DFT results

We ran DFT (PBEsol) on β-beryllium oxide (+2% biaxial strain in the (001) plane) and found that its energy relative to the unstrained structure is 6.876 meV/atom and its mean in-plane stress σ_∥ (positive = tensile) is 7.928 GPa.

We ran Stillinger-Weber (force field) on CdHgZn2Se4 (P3m1) (-1% biaxial strain in the (11-20) plane) and found that its energy relative to the unstrained structure is 1.645 meV/atom and its mean in-plane stress σ_∥ (positive = tensile) is -1.057 GPa.

We ran PET-OMat-S (machine-learned potential) on MoV₃Se₈ (C2/m, #12) (-1.6% biaxial strain in the (001) plane) and found that its energy relative to the unstrained structure is 4.659 meV/atom and its mean in-plane stress σ_∥ (positive = tensile) is -2.489 GPa.

When KNaMgF₄ (I4mm, #107) (-3.6% biaxial strain in the (001) plane) is calculated with SevenNet-l3i5 (machine-learned potential), the energy relative to the unstrained structure is 13.53 meV/atom and the mean in-plane stress σ_∥ (positive = tensile) is -4.543 GPa.

When Ba2ZrPbO6 (P4/mmm) (+1.2% biaxial strain in the (001) plane) is calculated with SevenNet-l3i5 (machine-learned potential), the energy relative to the unstrained structure is 3.722 meV/atom and the mean in-plane stress σ_∥ (positive = tensile) is 3.050 GPa.

When AgInAsCl (P3m1, #156) (-1% biaxial strain in the (0001) plane) is calculated with BLYP, the energy relative to the unstrained structure is 1.419 meV/atom and the mean in-plane stress σ_∥ (positive = tensile) is -0.649 GPa.

We ran r2SCAN meta-GGA on Bi₇Sb (R3m, #160) (+1% uniaxial strain along [0001]) and found that its energy relative to the unstrained structure is 0.220 meV/atom and its uniaxial stress (tension positive) is 0.215 GPa.

We ran PET-OMat-S (machine-learned potential) on δ-AuSn (P6₃/mmc, #194) (+1.5% shear strain between [0001] and [11-20]) and found that its energy relative to the unstrained structure is 0.357 meV/atom and its σ_shear is 0.313 GPa.